Computed values

RPBE//r2SCAN+rVV10 gives the reaction Al* + 3 F* + 2 SiH4(g) → Al vacancy + AlH2F(g) + 2 SiH3F(g) at a top Al atom (originally bonded to 4 F and 2 O) on glassy AlOF (on a reconstructed surface, cell area 1.39 nm²) (remark: r2SCAN+rVV10 missed its lab check on which materials etch; one site of one small amorphous model) an overall reaction energy per removed atom of 4.18 eV.

HSE06 on r2SCAN geometries gives InAs (F-43m) with Se on 3.7% of the As sites (6.6×10²⁰ cm⁻³) (periodic array of neutral dopants, at the undoped r2SCAN+rVV10 lattice, no spin-orbit coupling) (remark: this method missed its lab check) a theoretical band gap change of the undoped host at the same electron concentration in a jellium background of -0.038 eV.

PBEsol gives Hf0.5Zr0.5O2:Y (Pca2₁, 6.25% cation-site substitution, 1.56% of O sites vacant for charge balance) ((111) thin film under +3% epitaxial strain, equal biaxial, one Hf15Zr15Y2O63 SQS supercell, single-domain, Cartesian 1 along the longest lattice vector of the polar cell, 3 along +P with fluorite as the zero of polarization) (remark: not checked against measurements) an elastic stiffness C44 of 67 GPa, an elastic stiffness C55 of 20 GPa and an elastic stiffness C66 of 68 GPa.

r²SCAN gives an ordered alloy with Be on 1 of 8 Al sites in AlN [P63mc] (wurtzite structure, neutral Al7BeN8 cell of symmetry P3m1, in tension along [0001], other stresses relaxed) (remark: not checked against measurements; earlier instabilities weren't tested) a change in ideal tensile strength relative to the pure host of -24.6 %.